## α-cristobalite SiO2(101) with 4.9 single silanols per nm², C atom (in C10H24N3O3W; bonded to 3 H and N) of the adsorbed product of the step O-W(NtBu)2(NMe2)* + O3 → O-W(NtBu)2(NMeCH2-OOOH)* (earlier: W(NtBu)2(NMe2)2 binds at O-H and loses NMe2 as HNMe2), coverage 0.61 per nm²
HSE06 ΔSCF on r2SCAN+rVV10 geometries results
remark: not checked against measurements; the product may have lower forms
C 1s CLS vs. C bonded to 3 H and N in the free W(NtBu)2(NMe2)2 molecule: 0.38 eV

## thermal ALD of Ir on Ir(100) from Ir(C2H4)2(acac), then H2O, doses: 10 Pa for 2 s then 100 Pa for 10 s, with 5 s purges, acac: acetylacetonate
a mean-field microkinetic model on r2SCAN+rVV10//rev-vdW-DF2 (worse than guessing on published processes) results
remark: this model missed its lab check; the precursor already loosens a ligand as it lands; the model has no sink for the precursor's carbon, so any that stays limits growth; no growth of Ir, with solid C favoured; that may be false, as this functional puts deposition too far uphill
net areal density of Ir atoms added per cycle at 100 °C: 0.00 atoms/nm²

## Pb diffusion within the Σ5 symmetric tilt grain boundary with (310) boundary plane and [001] tilt axis in fcc Rh
DFT (PBEsol) results
remark: the same calculation in r2SCAN missed its lab check
total activation energy for diffusion along [001]: 2.38 eV
total activation energy for diffusion along [1-30]: 2.59 eV

## pristine (0001) facet of α-phase Al2O3, Cl atom (bonded to Sn, and to Al of the surface) of intact adsorbed SnCl4, adsorbed at a surface density of 0.73 × 10¹⁴ per cm²
r2SCAN on r2SCAN+rVV10 geometries results
remark: partly dissociated, with a bond stretched by over 18%; at best metastable, as a reacted form is lower
ground-state Bader charge of Cl: -0.69 e
atoms-in-molecules (AIM) charge on Cl with the core vacancy present and its charge counted: 0.01 e
extra electrons in the adsorbate's Bader volumes with the core hole relative to the ground state (overestimate of charge transfer): 0.20

## diamond cubic Si, Co_i-Zn_Si, charge 0, spin 1/2, about Cs symmetry, nucleus: Si with 3 Si at 2.33 to 2.37 Å, 1 Zn at 2.44 Å and 1 Co at 2.64 Å, 2.64 Å from the atom with the most spin, mean of 2 alike
DD-PBE0 on HSE06 geometries results
remark: the ground state is unsure; may be spin-contaminated
integrated spin magnetization in the atom's Voronoi volume: 0.000 electrons

## (CH3)3CN-precovered Mo(110) (2.9 (CH3)3CN per nm²) with adsorbed NO, 1.75 nm² surface supercell
rev-vdW-DF2 results
remark: this method missed its lab check on clean surfaces
adsorption energy, with more negative values meaning stronger binding: -3.80 eV

## N-doped tetragonal (P42/nmc) HfO2 with N on 3.12% of anion sites and charge-compensating O vacancies on 1.56% of O sites, lattice-matched to the (111) plane of the polar phase at 0% biaxial strain, in its own lowest-energy orientation, Hf32O61N2 supercell
DFT (PBEsol) results
remark: the same calculation in r2SCAN+rVV10 missed its lab check; the tetragonal cell is distorted, and is tetragonal only on average
ΔE relative to the polar Pca2_1 film: 51.2 meV per formula unit

## cubic GaP, Mg_Ga-Cd_Ga, ground-state configuration in each charge state
DFT (r2SCAN) results
remark: the pair may not be bound; not checked against measurements
relaxation volume in charge state -2 with the Fermi level at the valence band maximum: 16.5 Å³
relaxation volume in charge state -2 with the Fermi level at the conduction band minimum: 22.6 Å³
lowest (most negative or least positive) strain derivative of the formation energy among defect orientations, (001) biaxial tension, charge state -2, Fermi level at the valence band maximum: -111 meV/%
biaxial strain coefficient of the defect formation energy ((001) plane, tensile positive), highest value over all orientations, charge state -2, Fermi energy at the valence-band edge: -90 meV/%
strain derivative of the defect formation energy for uniaxial stress along [110] (tensile strain positive), charge state -2, EF at the VBM, minimum over defect orientations: -55 meV/%
max ∂E_form/∂ε for [110] uniaxial stress, tension positive, maximum taken over orientations, charge state q = -2, εF = VBM: -39 meV/%

## RuTi [Pm-3m], calcium diffusion via vacancies, begun from Ca on an Ru site and an Ru vacancy, lowest pair configuration with Ca relocated to an Ti site
optB86b-vdW on r2SCAN geometries results
remark: not checked against measurements; a structure wasn't relaxed in its final electronic state; may not be converged with the cell's size; the host rearranges differently round the pair and the lone vacancy
solute–vacancy binding enthalpy at 0 K (positive when the pair is bound): 0.30 eV

## baddeleyite-type HfO2, Va_O-N_O, first O site 4-coordinate by Hf, mean 2.20 Å, second O site 4-coordinate by Hf, mean 2.20 Å, spin-only moments 1 μB (charge 0) and 0 μB (charge -1), charge 0 in a higher-lying local minimum
DD-r2SCAN results
remark: such values missed their lab check
Eem^vert (e⁻ capture, initial q = 0): 1.11 eV
E_opt (vertical), electron photoionization to the conduction band from charge -1: 3.07 eV

## amorphous In-Ga-Zn-O (In:Ga:Zn = 1:3:6), Zn atom (bonded to 5 O; 2.37 Å from the defect) at an O vacancy (charge +2; the missing O was bonded to 3 In and 1 Zn; nearest metals Zn at 2.4 Å, In at 2.4 Å, In at 2.5 Å, In at 2.7 Å and In at 2.9 Å)
HSE06 on r2SCAN geometries results
remark: such values missed their lab check; a learned potential made the glass; includes a lasting rearrangement of the glass
zinc-67 quadrupolar coupling C_Q: 36.6 MHz

## amorphous GaZnO_x (Ga/Zn = 1/1), O atom (bonded to 2 Ga and 1 Zn at 1.80 to 1.95 Å), melt-quench model no. 6, without defects
DFT (r2SCAN) results
remark: such values missed their lab check; a learned potential made the glass
¹⁷O quadrupole coupling constant (C_Q): 5.00 MHz
electric field gradient asymmetry parameter: 0.75

## wurtzite AlN [P63mc], Zr on Al's site next to interstitial H, charge 0, atom: N with 3 Al at 1.86 to 1.91 Å and 1 Zr at 2.05 Å, 2.1 Å from the defect
DFT (r2SCAN) results
ground-state Bader charge of N: -2.18 e
N Bader charge variation ΔQ with respect to the perfect lattice: 0.22 e

## otherwise uncovered (10-10) surface of GaN, reaction GaCl2* + H* → GaCl* + HCl(g) (elimination from an adsorbed fragment; the group's Cl leaves with the other site's H) at two bonded surface atoms (Ga-H and N-GaCl2), surface cell area 1.32 nm²
r2SCAN+rVV10 results
remark: the saddle covers only part of the step; the surface rearranged as it relaxed
q_Bader of the reacting H atom at the TS: -0.45 e
q_Bader of the reacting Cl atom at the TS: -0.61 e

## monoclinic Ga2O3, In_Ga-Be_Ga, charge +1, spin 1, on the Ga site with 4 O at a mean 1.84 Å and the Ga site with 6 O at a mean 2.00 Å, about C1 symmetry, nucleus: O with 3 Ga at 1.87 to 2.00 Å, 4.55 Å from the atom with the most spin
PBEsol on HSE06 geometries results
¹⁷O hyperfine coupling (Axx + Ayy + Azz)/3: -16.8 MHz
uniaxial hyperfine constant b of the oxygen-17 nucleus (A∥ = a + 2b): -19.4 MHz
nuclear quadrupole coupling constant of ¹⁷O: 1.34 MHz
integrated spin magnetization in the atom's Voronoi volume: 0.243 electrons

## S-adsorbed NiAl(110) (θ = 13.0 S/nm², initially adsorbate-free surface), surface unit cell of 0.92 nm²
r2SCAN+rVV10 results
remark: a rebuilt layer, which a real surface needn't reach; from a provisional projection; r2SCAN+rVV10's magnetism here may be an artefact
bond-averaged ICOHP before surface treatment for the retained back bonds to nickel of a raised surface aluminum atom binding 4 added S: -1.62 eV
ICOHP on the modified surface averaged over the intact backbonds to Ni neighbors of a raised surface Al bearing 4 added S: -0.35 eV

## Pb2ZrTiO6 [R3m], As_O center, at the 9b position, nearest neighbors 1 Zr, 1 Ti and 1 Pb, mean distance 2.19 Å, under the growth conditions that minimize its formation energy, μ_As = -0.07 eV and μ_O = -2.35 eV referenced to the elements
r2SCAN with HSE06 band edges results
remark: not checked against measurements
defect formation energy at mid-gap: 3.53 eV

## Ru(EtCp)2 adsorbed on fluorinated anatase TiO2(101), with 5.2 terminal F and 5.2 bridging F per nm², adsorbed as the whole molecule, 0.86 per square nanometre
r2SCAN+rVV10 results
remark: the gap nearly closes, so it's sensitive to the cell and method
slab deformation energy: 0.31 eV
distortion energy of the adsorbate, E_dist,ads: 0.15 eV
interaction energy of the deformed adsorbate and surface: -1.64 eV
nonlocal vdW term of the adsorption energy: -0.59 eV

## bare Al(111), ordered monolayer of the sulfonic acid C10H5F17O3S (R-SO3H → RSO3* + ½ H2, R = 1H,1H,2H,2H-perfluorodecyl), 3.63 molecules per nm², 1 per cell
rev-vdW-DF2 results
remark: this kind of calculation missed its lab check; such changes were mostly too negative; a thicker slab binds a little more weakly
work function shift relative to the uncoated surface: 0.73 eV

## bare Co(0001), surface Co atom (bonded to 9 Co, and to O of the adsorbate; 0.3 Å above the adsorbate-free surface's top heavy atom) beside intact adsorbed N2O, coverage 1.19 per nm²
r2SCAN+rVV10 results
remark: at best metastable, as a reacted form is lower
length of the shortest cobalt–cobalt bond: 2.43 Å
maximum Co–Co bond length: 2.64 Å
Co–O bond length to the adsorbate: 1.86 Å

## 4H-SiC, Va_C-Ge_Si, hk pair with h on the Si sublattice and k on the C sublattice, net magnetic moment 0 μB when the charge is +2 and 1 μB when it is +1
HISS results
remark: such values missed their lab check
photoluminescence linewidth at 0 K for recombination of a valence-band hole with the defect in charge state +1: 0.43 eV

## bare RuO2(110), ordered monolayer of the amine C8H19N (R-NH2 → RNH2*, R = octyl), 5.1 molecules per nm², 2 per cell
optB88-vdW on rev-vdW-DF2 geometries results
remark: not checked against measurements; r2SCAN+rVV10's magnetism here may be an artefact; noisy by about 0.05 eV
work function Φ of the uncoated substrate: 5.75 eV

## amorphous In-Zn oxide (In:Zn = 2:1), In atom (bonded to 5 O; 3.17 Å from the defect) at interstitial H (charge -1; as a hydroxyl; nearest metals Zn at 2.5 Å, In at 2.5 Å, Zn at 2.5 Å, In at 2.9 Å and Zn at 3.1 Å)
LAK on r2SCAN geometries results
remark: such values missed their lab check, which had only other elements; a learned potential made the glass; it may ionize in a larger cell; metals trap two of the electrons, and in HSE06 such forms are almost never as stable as charge +1
¹¹⁵In nuclear quadrupole coupling constant (C_Q): 123 MHz

## amorphous In-Ga oxide (In:Ga = 1:2), Ga atom (bonded to 4 O at 1.85 to 1.86 Å), defect-free, quenched sample 8
HSE06 on r2SCAN geometries results
remark: such values missed their lab check; a learned potential made the glass
⁷¹Ga quadrupole coupling constant (C_Q): -7.4 MHz

## W(NtBu)2(NMe2)2 adsorbed on bare MgO(100), adsorbed as the whole molecule, 0.57 per square nanometre
r2SCAN+rVV10 results
closest bonding distance of adsorbate N to surface Mg: 2.18 Å
closest bonding distance of adsorbate W to surface O: 2.12 Å
largest change in W–N bond distance upon adsorption: 0.165 Å
largest change in C–N bond distance upon adsorption: 0.031 Å
largest change in C–H bond distance upon adsorption: 0.013 Å

## CH2CHCCH adsorbed on Al-terminated Ni2Al3(10-11)
r2SCAN+rVV10//rev-vdW-DF2 results
remark: the same calculation in rev-vdW-DF2 missed its lab check on binding energies
G_ads (harmonic), 10 Pa, 200 °C: -2.47 eV
G_ads (harmonic), 10 Pa, 300 °C: -2.17 eV
G_ads (harmonic), 10 Pa, 400 °C: -1.86 eV

## amorphous In-Ga-Zn oxide (In:Ga:Zn = 1:4:1), O atom (bonded to 3 Ga; 2.72 Å from the defect) at interstitial H (charge -1; as H on metal; nearest metals Ga at 1.6 Å, Ga at 1.8 Å, Zn at 2.8 Å, Ga at 3.1 Å and In at 3.2 Å)
DFT (r2SCAN) results
remark: such values missed their lab check; a learned potential made the glass; usually not the lowest form at this charge
¹⁷O quadrupole coupling constant (C_Q): 4.40 MHz
electric field gradient asymmetry parameter: 0.42

## 2H-WS2 (space group P63/mmc) with Os replacing 4.17% of the W atoms (7.7×10²⁰ cm⁻³), bulk vdW solid, neutral dopant array, undoped-host lattice parameters from r2SCAN+rVV10, site point group mm2, SOC off
TASK on r2SCAN+rVV10 geometries results
remark: not checked against measurements; other states lie between the host-like edges
calculated shift in bandgap energy from the undoped to the doped crystal (host-like band edges): 0.147 eV

## monoclinic ZrO2 [P21/c], F on O's site next to Nb on Zr's site, charge +1, spin 1/2, on the O site with 3 Zr at a mean 2.09 Å, about C1 symmetry, nucleus: Zr with 7 O at 2.05 to 2.29 Å, 3.37 Å from the atom with the most spin
hybrid DFT (HSE06) results
remark: not checked against measurements
e²qQ/h (⁹¹Zr): -25.8 MHz
asymmetry parameter η: 0.07

## β-Si3N4(0001) termination carrying 6.0 OH + 6.0 NH per nm², C atom (in C12H33HfN4; bonded to 2 H, N and C; one of 4 alike) of reacted Hf(NEtMe)4 (turned into C12H33HfN4 (with H from the slab, on O)), adsorbed at a surface density of 0.67 × 10¹⁴ per cm²
HSE06 ΔSCF on r2SCAN+rVV10 geometries results
remark: its lab check passed, but had no case like this; the surface is metastable, as it has a lower form; other products may be lower
EB(C 1s) (adsorbate-free surface E_vac = 0, calibrated to one experimental line): 291.03 eV

## the aqueous cleavage of the Ta-O bond of TaO(OH)2-OTaO(OH)2 (a cluster model of Ta2O5) by acid hydrolysis with H3O⁺, 6 further explicit waters, etchant at 1 mol/L, hydrolysis
LC-ωPBE-D3(BJ)/SMD//B3LYP-D4 results
remark: this method missed its lab check; the metal has fewer neighbors than in many solids, so may react far more easily than its film; the metal may hold too few waters; ωB97M-V's barriers on metals are below measured ones; forms with a further bridge, which can be much lower, were left out
Gibbs free energy barrier at 25 °C (largest rise from the reactants or any preceding minimum): 66.4 kJ/mol
log10(k_Eyring/s⁻¹) per bond at 25 °C with 1 mol/L etchant: 1.2

## CaAg2 [Imma], single-crystalline, (110) top surface, I ∥ [1-11], specularity parameter p = 0 at all surfaces
r2SCAN + a Boltzmann size-effect model results
remark: not checked against measurements; its bulk resistivity comes from a calculation that missed its lab check
resistivity of a 5 nm wide square wire at 295 K: 43.3 uOhm cm
resistivity of a 10 nm wide square wire at 295 K: 25.8 uOhm cm
resistivity of a 20 nm wide square wire at 295 K: 16.9 uOhm cm